Calculated properties

| Formula | Symmetry | Method | Calculated band gap [eV] |
|---|---|---|---|
| ZnMg7SeTe7 | No. 25 | HSE | 2.7 |